Calculations on In4P2AsSb in No. 156 (biaxially strained by -3% in the (0001) plane) with r²SCAN (remark: without LO-TO splitting) yield a highest optical phonon frequency at Γ of 330 cm⁻¹. Calculations on Ti2Rh in I4/mmm (-3.6% biaxial strain in the (001) plane) with PBEsol (remark: without LO-TO splitting) yield a highest optical phonon frequency at Γ of 349 cm⁻¹. With HSE06, we obtain for NbW in No. 227 (uniaxial strain ∥ [001]: -2%) (remark: without LO-TO splitting) a highest optical phonon frequency at Γ of 263 cm⁻¹. Calculations on Ga2Sb4N3As3 in No. 25 with HSE06 (remark: without LO-TO splitting) yield a highest optical phonon frequency at Γ of 501 cm⁻¹. Calculations on CaTiB4 in No. 191 with PBEsol (remark: without LO-TO splitting) yield a highest optical phonon frequency at Γ of 817 cm⁻¹. Calculations on B19 TiPd in Pmma (+1.2% biaxial strain in the (100) plane) with PBEsol (remark: without LO-TO splitting) yield a highest optical phonon frequency at Γ of 245 cm⁻¹. With PET-OMAD-S (machine-learned potential), we obtain for GaBP2 in P-4m2 (remark: without LO-TO splitting) a highest optical phonon frequency at Γ of 661 cm⁻¹. With GFN1-xTB (tight binding), we obtain for Ga2Al2P3Sb in C2 (at 6 GPa) (remark: without LO-TO splitting) a highest optical phonon frequency at Γ of 472 cm⁻¹. With r²SCAN, we obtain for WRuCo2 in No. 119 (remark: without LO-TO splitting) a highest optical phonon frequency at Γ of 250 cm⁻¹. Calculations on V2WGe2Si4 in C222 with PBEsol (remark: without LO-TO splitting) yield a highest optical phonon frequency at Γ of 447 cm⁻¹. Calculations on Mg4RhCu in No. 97 with PET-OMat-S (machine-learned potential) (remark: without LO-TO splitting) yield a highest optical phonon frequency at Γ of 280 cm⁻¹. With PBEsol, we obtain for RbO2Cl in No. 15 (remark: without LO-TO splitting) a highest optical phonon frequency at Γ of 854 cm⁻¹. With PET-OMat-S+D3(BJ) (machine-learned potential), we obtain for Ga3Al2PAs4 in No. 160 (uniaxial strain ∥ [11-20]: -0.8%) (remark: without LO-TO splitting) a highest optical phonon frequency at Γ of 383 cm⁻¹. With PET-MAD-S 1.6 (machine-learned potential), we obtain for NaLiSn2I6 in No. 146 (remark: without LO-TO splitting) a highest optical phonon frequency at Γ of 172 cm⁻¹. With PBEsol, we obtain for Ca4P2ClBr in No. 10 (remark: without LO-TO splitting) a highest optical phonon frequency at Γ of 299 cm⁻¹. Calculations on RbMg4P2As in P4/mmm (+2.4% uniaxial strain along [100]) with PBEsol+D3(BJ) (remark: without LO-TO splitting) yield a highest optical phonon frequency at Γ of 368 cm⁻¹.